A Be-on-Cu substitution (5-fold site) in mcbirneyite (V₂Cu₃O₈) (substituted fraction x = 1/6) was studied in DFT (r2SCAN) (remark: doubtful), where its total magnetic moment per cell equals 5 μB. Within hybrid DFT (HSE06), Ba substituting for K in RbKHgTe in F-43m (1 in 8) (remark: doubtful) is found to have a total magnetic moment per cell of 1 μB. Within DFT (PBEsol), a W-on-Sn substitution in kesterite SnZnCu₂S₄ (substituted fraction x = 1/4) (remark: doubtful: the k-mesh, or the interpolation on it, may be too coarse) is found to have a total magnetic moment per cell of 1.926 μB. A neutral Zn vacancy defect (site 1 of 7) in magnesium zinc oxide (MgZn₇O₈) in No. 8 (supercell size: 32 atoms) was studied in PBEsol+D3 (remark: doubtful: the moment doesn't fit the electron count, so bands are partly filled on this k-mesh), where its total magnetic moment per cell equals 1.875 μB and its highest spin magnetic moment among all atomic sites equals 0.396 μB. Within DFT (PBEsol), Re substituting for Si in 2H-SiC in P63mc (1 in 36) is found to have a total magnetic moment per cell of 1 μB and a highest spin magnetic moment among all atomic sites of 0.460 μB. Within N12, a neutral Fr vacancy defect in Fr₂AsCl₅ in No. 107 (supercell size: 32 atoms) (remark: doubtful: the moment doesn't fit the electron count, so bands are partly filled on this k-mesh) is found to have a total magnetic moment per cell of 0.810 μB and a highest spin magnetic moment among all atomic sites of 0.067 μB. Within r2SCAN+D3(BJ), a Ti-on-In substitution in wurtzite InAs (substituted fraction x = 1/18) (remark: doubtful: the moment doesn't fit the electron count, so bands are partly filled on this k-mesh) is found to have a total magnetic moment per cell of 0.750 μB and a highest spin magnetic moment among all atomic sites of 0.664 μB. Within r2SCAN+D3(BJ), neutral antisite S on the Mo sublattice (next to 3 S and 3 Se) in Mo₂WS₃Se₃ in No. 156 (supercell size: 36 atoms) (remark: doubtful: the moment doesn't fit the electron count, so bands are partly filled on this k-mesh) is found to have a total magnetic moment per cell of 0.502 μB and a highest spin magnetic moment among all atomic sites of 0.099 μB. Within DFT (r2SCAN), a neutral La vacancy defect (site 3 of 4) in lanthanum yttrium lutetium oxide (La₄YLuO₉) in No. 8 (supercell size: 30 atoms) is found to have a total magnetic moment per cell of 3 μB and a highest spin magnetic moment among all atomic sites of 0.627 μB. Within optB86b-vdW, a neutral Li vacancy defect (12-fold site) in lithium gold nitride (Li₇AuN₂) in No. 65 (supercell size: 40 atoms) is found to have a total magnetic moment per cell of 0.996 μB and a highest spin magnetic moment among all atomic sites of 0.309 μB. Within r2SCAN+D3(BJ)-ATM, a F-on-O substitution (site 3 of 3) in Y₃PO₃ in No. 2 (substituted fraction x = 1/12) is found to have a total magnetic moment per cell of 1 μB and a highest spin magnetic moment among all atomic sites of 0.119 μB. Sr substituting for Ti in TiS2 in I41/amd (1 in 8) was studied in hybrid DFT (HSE06) (remark: doubtful), where its total magnetic moment per cell equals 0.000 μB. V substituting for Ti (site 6 of 6) in Ti2CN in P3m1 (1 in 24) was studied in DFT (PBEsol) (remark: doubtful), where its total magnetic moment per cell equals 1.014 μB. Se substituting for Cl (1-fold site) in Rb2PdHg2Cl8 in C2/m (1 in 16) was studied in DFT (PBEsol), where its total magnetic moment per cell equals 1 μB and its highest spin magnetic moment among all atomic sites equals 0.313 μB. A P-on-O substitution (site 2 of 4) in Ga₂GeO₅ in No. 58 (substituted fraction x = 1/20) was studied in MS-B86bl, where its total magnetic moment per cell equals 1 μB and its highest spin magnetic moment among all atomic sites equals 0.321 μB. A Fe-on-Zn substitution (site 2 of 2) in magnesium cadmium zinc oxide (MgCd₂Zn₂O₅) in No. 8 (substituted fraction x = 1/6) was studied in DFT (r2SCAN) (remark: doubtful: the moment doesn't fit the electron count, so bands are partly filled on this k-mesh), where its total magnetic moment per cell equals 4.937 μB and its highest spin magnetic moment among all atomic sites equals 3.813 μB.